GdPr2Ni9 [R-3m] was studied in PBE+U, where its E<sub>form</sub> equals -0.30 eV atom⁻¹. Within EAM (force field), Co5Ni2Cu [P3m1] is found to have a minimum optical phonon frequency ω<sub>min</sub> at the Γ point (imaginary modes negative) of 50.32 cm^-1.